Simulation summary

## Mg2RhSi (P63/mmc), neutral Rh vacancy defect (VRh), simulation box of 32 atoms
GGA-PBEsol results
electronic density of states near the Fermi level (within about 0.4 eV): 0.235 states/eV per atom

## BiNbO4 (P-1), Si substituting for O (site 6 of 8), 1 in 16
SevenNet-l3i5 (machine-learned potential) results
substitution energy E_sub: 5.02 eV